| compound | space group | theory | ⟨q_Bader⟩(Cs) [e] | ⟨q_Bader⟩(Ba) [e] | ⟨q_Bader⟩(At) [e] |
|---|---|---|---|---|---|
| orthorhombic CsBa2At5 | Immm | r²SCAN+rVV10 | 0.84 | 1.45 | -0.75 |